Simulation summary

When Mg on Ga's site next to a vacancy of Ga in zinc-blende GaP in F-43m (charge -2) is calculated with DFT-r2SCAN (remark: such values missed their lab check, which had only other elements; one k-point can split like atoms by about 0.3 eV), the initial-state P 2p binding-energy shift from the perfect crystal (one atom 1.5 Å from the defect's centre) is -0.11 eV, the initial-state P 2p binding-energy shift from the perfect crystal (mean over 2 atoms 2.8 Å from the defect's centre) is -1.40 eV, the initial-state P 2p binding-energy shift from the perfect crystal (mean over 2 atoms 3.2 Å from the defect's centre) is -1.17 eV, the initial-state Ga 2p binding-energy shift from the perfect crystal (mean over 2 atoms 3.3 Å from the defect's centre) is -0.43 eV, the initial-state Ga 2p binding-energy shift from the perfect crystal (mean over 2 atoms 3.4 Å from the defect's centre) is -0.91 eV and the initial-state P 2p binding-energy shift from the perfect crystal (one atom 3.4 Å from the defect's centre) is 0.36 eV.

When the Cd$_{In}$-Sn$_{In}$ associate in InP (in the q = 0 charge state) is calculated with DFT-r2SCAN (remark: such values missed their lab check, which had only other elements; one k-point can split like atoms by about 0.3 eV), the initial-state P 2p binding-energy shift from the perfect crystal (one atom 1.4 Å from the defect's centre) is 0.13 eV, the initial-state P 2p binding-energy shift from the perfect crystal (mean over 2 atoms 3.3 Å from the defect's centre, the lower in value of 2 sorts there) is -0.31 eV, the initial-state P 2p binding-energy shift from the perfect crystal (mean over 2 atoms 3.3 Å from the defect's centre, the higher in value of 2 sorts there) is 0.38 eV, the initial-state In 3d binding-energy shift from the perfect crystal (mean over 4 atoms 3.6 Å from the defect's centre) is 0.01 eV, the initial-state P 2p binding-energy shift from the perfect crystal (one atom 4.4 Å from the defect's centre, the lower in value of 2 sorts there) is -0.31 eV and the initial-state P 2p binding-energy shift from the perfect crystal (one atom 4.4 Å from the defect's centre, the higher in value of 2 sorts there) is 0.41 eV.